DFT results

Au(111) slab, initially bare, with O surface coverage of 4.6 atoms per square nanometre, reaction H2O(g) → O(surface) + H2(g), 0.87 nm² cell
functional: RPBE//r2SCAN+rVV10
remark: r2SCAN+rVV10 missed its lab check; a rebuilt layer, which a real surface needn't reach
avg. reaction energy, zero to current coverage: 2.73 eV

partially Cl-substituted Ge(111):H (one H per top Ge atom, 0.8 H nm⁻² exchanged for Cl), reaction H(surface) + HCl(g) → Cl(surface) + H2(g), 1.25 nm² cell
functional: RPBE//r2SCAN+rVV10
remark: r2SCAN+rVV10 missed its lab check on metals
avg. reaction energy, zero to current coverage: -0.58 eV

GaN(101̄0) + 6.1 H/nm² (adsorbed on the bare surface), reaction 1/2 H2(g) → H(surface), 0.99 nm² cell
functional: rev-vdW-DF2//r2SCAN+rVV10
remark: not checked against measurements
avg. reaction energy, zero to current coverage: -0.88 eV
mean energy of reaction for raising the coverage from 4.1 per nm² to this value: -0.80 eV

initially bare Rh(111), after adsorbing 16.1 Cl per nm², reaction 1/2 Cl2(g) → Cl(surface), 0.75 nm² cell
functional: RPBE//r2SCAN+rVV10
remark: r2SCAN+rVV10 missed its lab check; a rebuilt layer, which a real surface needn't reach; r2SCAN+rVV10's magnetism here may be an artefact
avg. reaction energy, zero to current coverage: -0.75 eV
mean energy of reaction for raising the coverage from 12.1 per nm² to this value: -0.18 eV

initially bare MgO(100), after replacing 11.4 O per nm² by S, reaction O(surface) + H2S(g) → S(surface) + H2O(g), 1.41 nm² cell
functional: RPBE//r2SCAN+rVV10
remark: not checked against measurements; a rebuilt layer, which a real surface needn't reach; the slab may be too thin
avg. reaction energy, zero to current coverage: 0.59 eV
mean energy of reaction for raising the coverage from 8.5 per nm² to this value: 0.44 eV

Br-covered Si(111) at 5.2 Br atoms/nm², starting from the clean (2×2) reconstruction with adatoms and rest atoms, reaction Br(g) → Br(surface), 1.53 nm² cell
functional: rev-vdW-DF2//r2SCAN+rVV10
remark: r2SCAN+rVV10 missed its lab check on metals; a rebuilt layer, which a real surface needn't reach
avg. reaction energy, zero to current coverage: -3.43 eV

initially bare Ir(100), after adsorbing 27.2 O per nm², reaction 1/2 O2(g) → O(surface), 1.18 nm² cell
functional: RPBE//r2SCAN+rVV10
remark: r2SCAN+rVV10 missed its lab check; a rebuilt layer, which a real surface needn't reach
avg. reaction energy, zero to current coverage: -0.86 eV
mean energy of reaction for raising the coverage from 20.4 per nm² to this value: -0.86 eV

Al₂O₃ (amorphous, initially bare) after O → S substitution at 2.7 nm⁻², reaction O(surface) + 1/2 S2(g) → S(surface) + 1/2 O2(g), 1.11 nm² cell
functional: RPBE//r2SCAN+rVV10
remark: not checked against measurements; a rebuilt layer, which a real surface needn't reach; one patch of a glass that a learned potential made
avg. reaction energy, zero to current coverage: 1.71 eV

initially bare tetragonal SrTiO3(001), TiO2-ended, after replacing 2.5 O per nm² by S, reaction O(surface) + 1/2 S2(g) → S(surface) + 1/2 O2(g), 1.21 nm² cell
functional: rev-vdW-DF2//r2SCAN+rVV10
remark: not checked against measurements; a rebuilt layer, which a real surface needn't reach
avg. reaction energy, zero to current coverage: 1.41 eV

Nb(110) slab, initially bare, with I surface coverage of 13.0 atoms per square nanometre, reaction I(g) → I(surface), 0.92 nm² cell
functional: rev-vdW-DF2//r2SCAN+rVV10
remark: r2SCAN+rVV10 missed its lab check; a rebuilt layer, which a real surface needn't reach
avg. reaction energy, zero to current coverage: -2.70 eV

4H-SiC(0001), with one H on each top Si atom, after replacing 9.2 H per nm² by I, reaction H(surface) + 1/2 I2(g) → I(surface) + 1/2 H2(g), 0.98 nm² cell
functional: r2SCAN+rVV10
remark: this method missed its lab check on metals; a rebuilt layer, which a real surface needn't reach; on the hexagonally stacked one of this polytype's two terraces
avg. reaction energy, zero to current coverage: 0.15 eV

rearranged amorphous SiO₂ surface with free OH at an adsorbed HCl coverage of 2.8 nm⁻², reaction HCl(g) → HCl(surface, split or whole), 1.45 nm² cell
functional: rev-vdW-DF2//r2SCAN+rVV10
remark: not checked against measurements; a rebuilt layer, which a real surface needn't reach; its edge-sharing tetrahedra may be unusually reactive; one patch of a glass that a learned potential made
avg. reaction energy, zero to current coverage: -1.18 eV
mean energy of reaction for raising the coverage from 1.4 per nm² to this value: -0.62 eV

pristine hexagonal-phase La₂O₃(0001) slab after HCl adsorption at 11.6 per nm², reaction HCl(g) → HCl(surface, split or whole), 1.20 nm² cell
functional: HSE06//r2SCAN+rVV10
remark: not checked against measurements; a rebuilt layer, which a real surface needn't reach
avg. reaction energy, zero to current coverage: -1.87 eV
mean energy of reaction for raising the coverage from 7.5 per nm² to this value: -1.46 eV

W(110) slab, initially bare, with S surface coverage of 1.2 atoms per square nanometre, reaction H2S(g) → S(surface) + H2(g), 0.85 nm² cell
functional: rev-vdW-DF2//r2SCAN+rVV10
remark: r2SCAN+rVV10 missed its lab check
avg. reaction energy, zero to current coverage: -3.02 eV

initially bare Ru(10-10), after adsorbing 13.1 Cl per nm², reaction HCl(g) → Cl(surface) + 1/2 H2(g), 0.92 nm² cell
functional: r2SCAN+rVV10
remark: this method missed its lab check; a rebuilt layer, which a real surface needn't reach; r2SCAN+rVV10's magnetism here may be an artefact
avg. reaction energy, zero to current coverage: -0.96 eV

bare ZrO₂(001) (monoclinic, rearranged, 5.6 HCl adsorbed per nm²), reaction HCl(g) → HCl(surface, split or whole), 1.07 nm² cell
functional: r2SCAN+rVV10
remark: not checked against measurements; a rebuilt layer, which a real surface needn't reach
avg. reaction energy, zero to current coverage: -1.76 eV
mean energy of reaction for raising the coverage from 2.8 per nm² to this value: -1.33 eV

CoSi₂(111) with an Si-Co-Si surface trilayer, originally bare, with an adsorbed Cl density of 3.6 atoms nm⁻², reaction HCl(g) → Cl(surface) + 1/2 H2(g), 1.10 nm² cell
functional: r2SCAN+rVV10
remark: not checked against measurements
avg. reaction energy, zero to current coverage: -1.28 eV

TiN(100) + 16.8 S/nm² (adsorbed on the bare surface), reaction 1/2 S2(g) → S(surface), 0.71 nm² cell
functional: rev-vdW-DF2//r2SCAN+rVV10
remark: not checked against measurements; a rebuilt layer, which a real surface needn't reach; the slab may be too thin
avg. reaction energy, zero to current coverage: -0.79 eV
mean energy of reaction for raising the coverage from 11.2 per nm² to this value: -0.25 eV

ZrN(100) + 14.3 H/nm² (adsorbed on the bare surface), reaction 1/2 H2(g) → H(surface), 0.84 nm² cell
functional: r2SCAN+rVV10
remark: not checked against measurements; a rebuilt layer, which a real surface needn't reach
avg. reaction energy, zero to current coverage: -0.13 eV
mean energy of reaction for raising the coverage from 9.5 per nm² to this value: -0.10 eV

initially bare Al(100), after adsorbing 6.3 I per nm², reaction I(g) → I(surface), 1.27 nm² cell
functional: RPBE//r2SCAN+rVV10
remark: r2SCAN+rVV10 missed its lab check; a rebuilt layer, which a real surface needn't reach
avg. reaction energy, zero to current coverage: -2.07 eV

diamond(100)-(2×1), with one H on each dimer atom, after replacing 4.0 H per nm² by F, reaction H(surface) + HF(g) → F(surface) + H2(g), 1.01 nm² cell
functional: rev-vdW-DF2//r2SCAN+rVV10
remark: r2SCAN+rVV10 missed its lab check on metals
avg. reaction energy, zero to current coverage: 0.65 eV
mean energy of reaction for raising the coverage from 1.0 per nm² to this value: 0.65 eV

anatase TiO₂(001), initially without adsorbates, modified by swapping 5.5 O per square nanometre for 2 F apiece, reaction O(surface) + 2 HF(g) → 2 F(surface) + H2O(g), 1.28 nm² cell
functional: (RPA+rSE)@PBEsol//r2SCAN+rVV10
remark: not checked against measurements; rSE may overbind here; the starting surface has a lower form
avg. reaction energy, zero to current coverage: -2.07 eV

C54-TiSi₂(001), restructured from the clean surface, after adsorbing 3.8 O per nm², reaction 1/2 O2(g) → O(surface), 1.57 nm² cell
functional: rev-vdW-DF2//r2SCAN+rVV10
remark: not checked against measurements; a rebuilt layer, which a real surface needn't reach
avg. reaction energy, zero to current coverage: -4.08 eV
mean energy of reaction for raising the coverage from 0.6 per nm² to this value: -4.01 eV

initially bare InP(110), after adsorbing 5.4 Br per nm², reaction Br(g) → Br(surface), 1.47 nm² cell
functional: r2SCAN+rVV10
remark: this method missed its lab check on metals; a rebuilt layer, which a real surface needn't reach
avg. reaction energy, zero to current coverage: -2.93 eV

initially bare Ag(111), after adsorbing 27.8 H per nm², reaction 1/2 H2(g) → H(surface), 0.86 nm² cell
functional: rev-vdW-DF2//r2SCAN+rVV10
remark: r2SCAN+rVV10 missed its lab check; a rebuilt layer, which a real surface needn't reach
avg. reaction energy, zero to current coverage: 0.41 eV
mean energy of reaction for raising the coverage from 20.9 per nm² to this value: 0.56 eV

initially bare α-MoO₃(010) slab carrying 1.5 adsorbed HCl per nm², reaction HCl(g) → HCl(surface, split or whole), 1.29 nm² cell
functional: RPBE//r2SCAN+rVV10
remark: not checked against measurements; the slab may be too thin
avg. reaction energy, zero to current coverage: 0.12 eV
mean energy of reaction for raising the coverage from 0.8 per nm² to this value: 0.11 eV